Calculated properties

The reaction Y* + 3 F* + 2 HBr(g) → Y vacancy + YFBr2(g) + 2 HF(g) at a top Y atom (originally bonded to 8 F) on (010) YF3 (1.66 nm² cell) was studied in RPBE//r2SCAN+rVV10 (remark: r2SCAN+rVV10 missed its lab check on which materials etch), where its overall reaction energy per atom removed equals 3.58 eV. Within r2SCAN+rVV10//rev-vdW-DF2, the reaction Ru(CH2CHCHCH2)(PhEt)* → Ru(CH2CHCHCH2)* + PhEt* on Ru(0001) precovered with 7.5 H per nm² (1.59 nm² cell, PhEt: ethylbenzene) (remark: the same calculation in rev-vdW-DF2 missed its lab check on clean surfaces' barriers; a bond is so stretched that an adsorbate may be little more than its pieces) is found to have an activation barrier from the adsorbed reactant of 0.03 eV. Within RPBE ΔSCF on r2SCAN+rVV10 geometries, a surface Ta atom (bonded to 5 N, and to S of the adsorbate; 0.6 Å below the adsorbate-free surface's top heavy atom) beside intact adsorbed BuSH on clean (100) facet of the cubic polymorph of TaN (distorted structure) (coverage 0.65 per nm²) (remark: its lab check passed, but had no case like this; the thin slab distorts; the surface is metastable, as it has a lower form; the slab is probably too thin, so it may be 0.4 eV off; its calibration, in a metal, may not carry over) is found to have a core-level Ta 4f7/2 binding energy (from the Fermi level, calibrated to one measured line) of 23.70 eV. Within r2SCAN on HSE06 geometries, Ta on Zr's site next to Y on Zr's site in monoclinic ZrO2 (P21/c) (charge -1, spin 1/2, about C1 symmetry, nucleus: O with 1 Ta at 2.03 Å and 2 Zr at 2.09 to 2.15 Å, 2.03 Å from the atom with the most spin) is found to have a quadrupole coupling eQVzz/h of ¹⁷O of -1.50 MHz and a net spin on the atom (in its Voronoi cell) of 0.028 electrons. Within r2SCAN ΔSCF on r2SCAN+rVV10 geometries, a W atom (in F5W; bonded to 5 F, and to O of the surface) of the adsorbed product of the step O-H* + WF6 → O-WF5* + HF on hydroxylated wurtzite ZnO(10-10), with 3.0 terminal OH, 3.0 bridging OH and 3.0 H2O per nm² (coverage 0.75 per nm²) (remark: not checked against measurements; the product may have lower forms; less sure for a transition metal in a compound) is found to have an initial-state part of the W 4f7/2 shift (relative to W bonded to 6 F in gaseous WF6) of -2.09 eV. Within HSE, the Al_Ga–V_O center in beta-gallium oxide (on the Ga site with 6 O neighbours at a mean 2.00 Å and the O site with 4 Ga neighbours at a mean 2.01 Å, net spin 0 μB at charge +2 and 1 μB at charge +1, in a metastable form at charge +1) (remark: one charge is never the lowest (negative U); it has rearranged away from the named sites; the pair isn't bound at some charges) is found to have a transition level above valence band (+2/+1) of 3.92 eV and a transition level below conduction band (+2/+1) of 0.29 eV. gaseous AgS (name: silver monosulfide) was studied in binary-encounter-Bethe (BEB) theory on G0W0 levels//ωB97X-D3(BJ) (remark: not checked against measurements), where its electron-impact ionization rate coefficient (Maxwellian electrons, kT = 2 eV) equals 6.6e-16 m³/s, its electron-impact ionization rate coefficient (Maxwellian electrons, kT = 3 eV) equals 4.1e-15 m³/s, its electron-impact ionization rate coefficient (Maxwellian electrons, kT = 5 eV) equals 2.1e-14 m³/s and its electron-impact ionization rate coefficient (Maxwellian electrons, kT = 10 eV) equals 8.8e-14 m³/s. an O vacancy near the interface of Hf0.5Zr0.5O2/SiO2 on the (001) surface of Si (2.7 Å into the amorphous Hf0.5Zr0.5O2 from interface 2, the first interface of SiO2 with Hf0.5Zr0.5O2, at a site bonded to 1 Hf + 2 Zr, Fermi level at the VBM of Si, against O2 molecules) was studied in r²SCAN (remark: one site in one model; not checked against measurements), where its formation energy (charge +1) equals 6.09 eV and its formation energy (charge 0) equals 6.69 eV. Within detailed balance with unit sticking on rev-vdW-DF2, CH3I adsorbed on the TiSi2 (131) facet terminated by silicon and titanium (C54 structure, a axis shortest, c axis longest) (remark: this method missed its lab check on binding energies) is found to have a log10 of the desorption rate constant in s⁻¹ (200 °C) of 4.3, a log10 of the desorption rate constant in s⁻¹ (300 °C) of 6.1 and a log10 of the desorption rate constant in s⁻¹ (400 °C) of 7.4. Within GGA-PBEsol, the band of the Si-O stretch of OH bonded to Si (3 modes per cell) at the reacting site after the step O-HfCl3* + N2H4 → O-HfCl2(NHNH2)* + HCl (earlier: HfCl4 binds at O-H and loses Cl as HCl) on α-cristobalite SiO2(101) with 4.9 single silanols per nm² (1.6 nm² cell) (remark: not checked against measurements; another conformer than in r2SCAN+rVV10; the product may have lower forms) is found to have an infrared intensity (per cell, field normal to the surface) of 85 km/mol. A Cl atom (bonded to Si; one of 4 alike) of intact adsorbed SiCl4 on β-Si3N4(10-10) (4.5 NH2/nm², 4.5 NH/nm²) (coverage 0.76 per nm²) was studied in PBEsol ΔSCF on r2SCAN+rVV10 geometries (remark: its lab check passed, but had no case like this), where its core-level Cl 2p3/2 binding energy (from the vacuum level of the adsorbate-free surface, calibrated to one measured line) equals 202.49 eV. the reactant complex of the gas-phase ligand exchange Ta(CH3)3Cl2 + GeH4 → TaH(CH3)2Cl2 + GeH3CH3 (singlet) was studied in PBE0-D3(BJ)//ωB97X-D3(BJ) (remark: not checked against measurements), where its enthalpy at 298 K relative to the separated reactants equals -5.5 kJ/mol. the gas-phase protolysis ScCl3 + CH3CH2OH → Sc(CH3CH2O)Cl2 + HCl was studied in collision-limit rate theory on r2SCAN-D4//ωB97X-D3(BJ) (remark: the same calculation in ωB97M-V missed its lab check on rates; no saddle was found, and the real rate may be far lower; the pair may be trapped as a complex), where its log10 of an upper bound on the rate constant in cm³ molecule⁻¹ s⁻¹ (100 °C, high-pressure limit) equals -10.7, its log10 of an upper bound on the rate constant in cm³ molecule⁻¹ s⁻¹ (200 °C, high-pressure limit) equals -10.5, its log10 of an upper bound on the rate constant in cm³ molecule⁻¹ s⁻¹ (300 °C, high-pressure limit) equals -10.3 and its log10 of an upper bound on the rate constant in cm³ molecule⁻¹ s⁻¹ (400 °C, high-pressure limit) equals -10.2. Mn substituting for Al at the Σ5 (210)[001] symmetric tilt grain boundary in CsCl-type NiAl (one solute atom per 0.73 nm²) was studied in r²SCAN (remark: not checked against measurements; the host has moments that may be an artifact), where its Rice-Wang change in the work of separation per solute atom (negative if embrittling) (solute at its most stable site on either fracture surface) equals 0.09 eV, its change in the work of separation per area (solute at its most stable site on either fracture surface) equals 0.02 J/m² and its free-surface segregation energy from a substitutional site in bulk NiAl (negative if bound) (solute at its most stable site on either fracture surface) equals -0.29 eV. A Ga atom (bonded to 4 O; 2.40 Å from the defect) at an O vacancy holding two H (charge 0; as two H on metals; the missing O was bonded to 1 In, 1 Ga and 1 Zn; nearest metals Ga at 1.7 Å, Zn at 2.1 Å, In at 2.3 Å, Ga at 3.3 Å and Ga at 3.7 Å) in amorphous 1:4:1 indium-gallium-zinc oxide was studied in r²SCAN (remark: not checked against measurements; a learned potential made the glass; with the core hole its sign may differ), where its initial-state Ga 1s binding-energy shift (relative to its element's mean in the defect-free film) equals 0.07 eV and its initial-state Ga 1s binding-energy shift (relative to the same atom without the defect) equals 0.10 eV. Within harmonic transition-state theory on optB88-vdW//rev-vdW-DF2, the reaction dmap* + HCOOH* → Hdmap* + HCOO* on Cu(111) (Hdmap: 1-dimethylamino-2-propanol, dmap: 1-dimethylamino-2-propoxide) (remark: the same calculation in rev-vdW-DF2 missed its lab check on barriers; no saddle, as the path falls straight to the products) is found to have a log10 of the forward rate constant in s⁻¹ (200 °C, per site at unit coverages) of 13.0, a log10 of the forward rate constant in s⁻¹ (300 °C, per site at unit coverages) of 12.9, a log10 of the forward rate constant in s⁻¹ (400 °C, per site at unit coverages) of 12.8 and a log10 of the backward rate constant in s⁻¹ (300 °C, per site at unit coverages) of 11.5. Ca on La's site in rhombohedral LaAlO3 (R-3c) (net spin 2 μB at charge +1 and 1 μB at charge 0) was studied in HISS (remark: such values missed their lab check), where its vertical emission energy if radiative (electron capture at charge +1) equals 4.33 eV and its vertical photoionization energy (hole release from charge +1) equals 1.83 eV. Within r²SCAN, the N_P–Si_Ga center in gallium phosphide (charge 0, C3v symmetry, atom: the defect's Si, with 1 N and 3 P as neighbours) is found to have an on-site force constant (stiffest axis, with all other atoms held) of 15.2 eV/Å², an on-site force constant (middle axis, with all other atoms held) of 11.7 eV/Å² and an on-site force constant (softest axis, with all other atoms held) of 11.7 eV/Å². Within r2SCAN+rVV10, the reaction Si3H8(g) → Si3H7* + H* (dissociative adsorption) at the two atoms of one dimer (bare Si and bare Si) on (001)-oriented Si with an otherwise Cl-saturated 2×1 surface reconstruction (2.36 nm² cell) is found to have a change in the cell's outward dipole (at the transition state, from the surface before the step) of 0.38 e Å, a Hirshfeld charge of the reacting H atom (at the transition state) of -0.05 e and a change in the cell's outward dipole (with the products adsorbed, from the surface before the step) of 0.18 e Å. Within r2SCAN on r2SCAN+rVV10 geometries, a free-standing (101) slab of polar orthorhombic (Pca21) HfO2 with 4 cation layers (polar axis c, with 1 × (F⁻ added on the positive face and O replaced by F on the negative face) per 36 Å² cell) (remark: not checked against measurements; the bare film is only metastable) is found to have an energy change from the bare film (per pair of charges put on the faces, taking up HF and giving off H2O, negative if favorable) of -3.755 eV. Within RPBE, a single indium adatom at an A-type step, with its square microfacet, on Ag(111) (remark: the same calculation in r2SCAN+rVV10 missed its lab check on barriers) is found to have a hopping barrier on the upper terrace of 0.029 eV, a hopping barrier along the step's foot of 0.147 eV, a barrier for descending the step by a hop, from its upper edge of 0.200 eV, a Ehrlich-Schwoebel barrier by a hop (descent saddle less terrace saddle) of 0.179 eV, a barrier for descending the step by exchange, from its upper edge of 0.186 eV and a Ehrlich-Schwoebel barrier by exchange (descent saddle less terrace saddle) of 0.165 eV. The Os_Al defect in aluminum nitride (charge -2, spin 3/2, about C3v symmetry, nucleus: Al with 4 N at 1.83 to 1.91 Å, 3.36 Å from the atom with the most spin, mean of 3 alike) was studied in DD-PBE0 on HSE06 geometries (remark: the isotropic part lacks core polarization), where its isotropic ²⁷Al hyperfine coupling a equals 5.25 MHz and its axial ²⁷Al hyperfine coupling b (A∥ = a + 2b) equals 0.47 MHz. near-interface H interstitial in HfSiO4/Si(001) (0.6 Å into the Si from interface 1, the upper (001) face of Si against HfSiO4, bonded to 1 O at charge +1, bonded to 2 Hf at charge -1) was studied in HSE (remark: one site in one model; shallow levels aren't counted; its depth differs with its charge), where its stable charge across the gap of Si equals 1 e. Within r2SCAN+rVV10, the initially bare NiSi(010) surface (Pnma, shortest axis b) at an adsorbed O coverage of 0.9 nm⁻² (1.13 nm² cell) (remark: a rebuilt layer, which a real surface needn't reach; the starting surface has a lower form) is found to have a number of broken back bonds in the cell of 8. Ga on Mg's site next to a vacancy of O in MgO (Fm-3m) (charge -1, atom: O with 5 Mg at 1.96 to 2.09 Å and 1 Ga at 2.49 Å, 2.5 Å from the defect) was studied in HSE06 ΔSCF on r2SCAN geometries (remark: such values missed their lab check; less sure, as charge may have moved towards the hole), where its core-level O 1s binding-energy shift (relative to the perfect crystal) equals -1.45 eV. the gas-phase dissociation ScCl2(NiPr2) → ScCl(NiPr2) + Cl was studied in ωB97M-V//ωB97X-D3(BJ) (remark: not checked against measurements), where its bond dissociation energy at 0 K equals 5.37 eV. Within r²SCAN, an extra Co atom in amorphous La2O3 (charge +1, Fermi level at mid-gap, mean over cells' lowest sites) (remark: not checked against measurements; a learned potential made the glass; the glass settled further in some cells) is found to have a solution energy (against bulk Co) of 0.25 eV and a solution energy (against a free Co atom) of -4.38 eV. Within r²SCAN, the Ga_Al–N_O center in corundum (alumina) (in its lowest form at each charge) (remark: not checked against measurements) is found to have a relaxation volume (charge 0) of 5.1 Å³. Within G0W0@ωB97X-D3(BJ)//ωB97X-D3(BJ), gaseous APTES (name: (3-aminopropyl)triethoxysilane) is found to have a binding energy of occupied level 13 (counted from the highest, with levels of like energy grouped) of 14.3 eV, a binding energy of occupied level 14 (counted from the highest, with levels of like energy grouped) of 14.4 eV, a binding energy of occupied level 15 (counted from the highest, with levels of like energy grouped) of 14.8 eV, a binding energy of occupied level 16 (counted from the highest, with levels of like energy grouped) of 15.3 eV, a binding energy of occupied level 17 (counted from the highest, with levels of like energy grouped) of 16.0 eV and a binding energy of occupied level 18 (counted from the highest, with levels of like energy grouped) of 16.5 eV. Within HSE, polar orthorhombic (space group No. 29) Hf0.5Zr0.5O2 co-substituted with Gd (6.25% of cation sites) and Ti (3.12% of cation sites) plus compensating O-site vacancies (1.56% of O sites) (stress-free, one quasi-random Zr15Hf14Gd2TiO63 cell) (remark: not checked against measurements; uncertain, as one strain is very soft) is found to have a Hill bulk modulus of 153 GPa and a Hill shear modulus of 87 GPa. Within HSE, interstitial O near the interface of SiO2 on GaN(1-100) (0.7 Å into the amorphous SiO2 from interface 1, bonded to 2 Ga + 1 Si at charge +2, bonded to 1 Ga + 1 Si at charge -2) (remark: one site in one model; the defect moves or rebonds away from this site) is found to have a net spin moment (charge state +1) of 1 μB, a length of the O atom's shortest bond, to Si (charge state +1) of 1.643 Å, an intrinsic atomic orbital (IAO) charge of the O atom (charge state +1) of -0.81 e and a largest Hirshfeld spin of one atom, on N (charge state +1) of 0.62 μB. A Zn atom (bonded to 4 O at 1.91 to 2.15 Å) in amorphous 3:2:1 indium-gallium-zinc oxide (defect-free, quenched sample 3) was studied in LAK on r2SCAN geometries (remark: such values missed their lab check; a learned potential made the glass), where its quadrupole coupling C_Q of ⁶⁷Zn equals 30.4 MHz.